We ran GGA-PBE on SnCd2F6(100) surface in #139 (4.0 Å slab) and found that its surface energy γ is 0.2 J/m².
When MgZn3O4(11-20) surface in #166 (7.6 Å slab) is calculated with PBE+D3 (remark: doubtful: it includes the strain energy of another functional's geometry), the surface energy γ is 2.0 J/m².
We ran LDA (VWN) on TiPdNi2Si4 in Pm and found that its near-Fermi-level density of states (DOS, window half-width ≈ 0.4 eV) is 0.551 states/eV per atom.
We ran LDA on Sb(Bi) in IrInBi in #216 (substituted fraction x = 1/8) and found that its energy of substitution is -0.5 eV.
When neutral V(Si) (next to 1 Co and 3 Ni) in CoNi2Si6 in #164 (supercell size: 36 atoms) is calculated with GGA-PBE, the near-Fermi-level density of states (DOS, window half-width ≈ 0.4 eV) is 0.253 states/eV per atom.
We ran r²SCAN on neutral N(i) in HfZrCN in #123 (supercell size: 32 atoms) and found that its near-Fermi-level density of states (DOS, window half-width ≈ 0.4 eV) is 0.214 states/eV per atom.
We ran GGA-PBE on LuGaO3(11-20) surface in #161 (8.1 Å slab) and found that its surface energy γ is 1.0 J/m².
When GeSi3 in Pmc21 is calculated with PET-OMAD-S (machine-learned potential), the volume per atom is 21 Å³ per atom.